1. amorphous InGaO_x (In/Ga = 1/5), O atom (bonded to 3 Ga; 3.19 Å from the defect) at an O vacancy (charge 0; the missing O was bonded to 3 Ga; nearest metals Ga at 1.5 Å, Ga at 1.7 Å, Ga at 1.9 Å, Ga at 3.6 Å and Ga at 3.6 Å): DFT (r2SCAN) (remark: such values missed their lab check; a learned potential made the glass) C_Q(¹⁷O) 6.04 MHz, EFG tensor asymmetry 0.08
2. initially pristine α-Al$_2$O$_3$(1$\bar{1}$02) with HBr adsorbed at 6.6 nm⁻², removal of one surface atom as AlBr3(g), 1.22 nm² slab cell: RPBE//r²SCAN+rVV10 (remark: not checked against measurements; a rebuilt layer, which a real surface needn't reach; an upper bound) ΔE$_{rem}$ (minimum over sites found, any ligands supplied by the surface) 0.95 eV